| formula | system | method | remark | result |
|---|---|---|---|---|
| Si dangling bond (backed by three O) with added S near the interface of SiO2 on Si(001) | 3.1 Å into the amorphous SiO2 from interface 1 | DFT-HSE06 | one site in one model; a lower structure may be missing; this method missed its lab check | Et − Ev (0/-1), Si 0.10 eV |
| undercoordinated Si atom with three Si neighbours near the interface of a HfO2/SiO2 stack on Si(001) | 0.6 Å into the Si from interface 1, the upper (001) face of Si against SiO2 | DFT-r2SCAN | one site in one model; one charge is only metastable; the same calculation in HSE06 failed its lab check | Et − Ev (+1/0), Si -0.15 eV |
| vacant Si site near the boundary between Si3N4 and a Si(001) substrate | 3.8 Å into the Si from interface 1 | TASK | one site in one model; a metastable level in HSE06; the defect moves or rebonds away from this site; includes a wider rearrangement of the stack; the same calculation in HSE06 missed its lab check | Et − Ev (+1/0), Si 0.02 eV |
| O vacancy close to the Si(001)/Al2O3 interface | 1.4 Å into the amorphous Al2O3 from interface 1, the upper (001) face of Si against Al2O3, at a site bonded to 2 Al + 1 Si | DFT-HSE06 | one site in one model; a nearby site is lower; a lower state of another sort isn't counted; this method missed its lab check | Et − Ev (+1/0), Si 0.66 eV; energy from the +1/0 defect level up to the conduction band minimum of silicon 0.47 eV; thermodynamic charge-state transition energy (+1/0) measured from the valence band top of amorphous Al2O3 2.96 eV; thermodynamic transition level (+1/0), energy below the conduction band minimum of amorphous Al2O3 2.48 eV |
| Si2N• center near the Si2N2O/Si(001) interface | 3.2 Å into the amorphous Si2N2O from interface 2 | HISS | one site in one model; one charge is only metastable; the same calculation in HSE06 missed its lab check | Et − Ev (+1/0), Si -0.98 eV |
| Si DB with Si_2O backbonding near the HfO2/Si(001) interface | 0.6 Å into the Si from interface 2, the lower (001) face of Si against HfO2 | TASK | one site in one model; one charge is only metastable; the same calculation in HSE06 failed its lab check | Et − Ev (+1/0), Si -0.09 eV |
| Si dangling bond (backed by two N and one O) with P in place of the Si near the interface of Si4O5N2 on Si(001) | 4.1 Å into the amorphous Si4O5N2 from interface 1 | HISS | one site in one model; one charge is only metastable; includes a wider rearrangement of the stack; the same calculation in HSE06 missed its lab check | Et − Ev (0/-1), Si 2.41 eV |
| V_O near the interfaces of a Hf0.5Zr0.5O2/SiO2 bilayer on Si(001) | 0.9 Å into the amorphous Hf0.5Zr0.5O2 from interface 3, the second interface of SiO2 with Hf0.5Zr0.5O2, at a site bonded to 1 Si + 2 Zr | TASK | one site in one model; one charge is only metastable; the glass itself may hold the carrier; includes a wider rearrangement of the stack; not converged with the cell's size; a lower structure may be missing; the same calculation in HSE06 missed its lab check | Et − Ev (+2/+1), Si 1.43 eV |